We ran revPBE+D3(BJ) on a 2D sheet of Ga2TeSe (space group R3m, rhombohedral) (2-layer) (remark: doubtful) and found that its valence band maximum below the vacuum level is 4.70 eV.
When InGa2Al2Sb5 (space group R3m) is calculated with DFT-r2SCAN, the hole effective mass mh* harmonically averaged over directions is 0.084 m_0.
We ran DFT-PBEsol on MgCdS2 (11-20) (space group P3m1, trigonal) (film 6.1 angstroms in thickness) and found that its valence band maximum below the vacuum level is 6.22 eV.
We ran PET-OMat-S (machine-learned potential) on Ni2GeSi (space group Pmc2_1, orthorhombic) and found that its V/N is 12.9 Å3/atom.
When Sr3ZrSn2O9 (space group Cmmm, orthorhombic) is calculated with PW91, the average electron effective mass is 0.29 m_0.
We ran vdW-DF-cx on the point defect Rb(Ba) in rhombohedral barium titanate (space group R3m, rhombohedral) (-1.6% (0001) epitaxial strain, dopant fraction 1/7) (remark: doubtful: it includes the strain energy of another functional's geometry) and found that its ΔE_sub is 4.77 eV.
When Hf2Zr3C2N3 (space group Immm, orthorhombic) is calculated with DFT-PBEsol, the calculated Eg is 0.00 eV.
When a 2D sheet of NbMoS4 (space group Cm, monoclinic) (2-layer) is calculated with r²SCAN+D3(BJ), the density of states within about 0.2 eV of the Fermi energy is 0.457 states/eV per atom.